Compound & Space group & System & Functional & Remark & Result \\
\hline
ordered InTe0.5Se0.5 & - & two-dimensional structure & r²SCAN+D3(BJ) & - & m_e* 0.19 m0 \\
Hf2GeO6 & #71 & - & GGA-PBEsol & - & m_e* 0.50 m0 \\
Hf2ZrTiSi4 & #6 & - & GGA-PBE & doubtful: it includes the strain energy of another functional's geometry & E_form -0.9 eV/atom \\
AgCuNiSn & #216 & (001)-plane biaxial strain: +1.5% & GGA-PBE & doubtful & average in-plane stress (tensile positive) 0.718 GPa \\